First-principles data

Crystal; Space group; System; Method; Result
β-BaAlF5; -; (010) slab; DFT-r2SCAN; "E_ads of CO (this calculation's functional) -0.24 eV; adsorbate bond length d(CO) 1.123 Å"
HoIrSn; P-62m; -; DFT-r2SCAN; "shear modulus G 47 GPa; Young modulus 126 GPa"
AgAl15O24; R3; -; DFT-r2SCAN; "mass density 4.26 g cm⁻³; energy relative to competing phases 55 meV per atom; cohesive energy of the solid 6.18 eV atom⁻¹"
YCuO2; P21/m; -; r2SCAN+U; compression modulus 106 GPa
YBeSiO4(OH); P21/c; -; an estimate of Ce³⁺'s light (r2SCAN+U ΔSCF and a learned potential's force constants, scaled to measurement); est. Ce(III) 5d-to-4f transition energy in emission 3.35 eV
Tl2GeO3; C2/c; -; HSEsol; "calculated min. direct gap 2.38 eV; calculated band gap with SOC 2.28 eV; mass density 7.69 g cm⁻³; energy relative to competing phases 27 meV per atom"
Hf5Au2B8; P-3m1; -; DFT-PBEsol; magnetization M 0.0 μB/atom
Ti3Ta18Nb3Hg5Cd; Cmm2; -; DFT-r2SCAN; atomic volume 18 Å^3/atom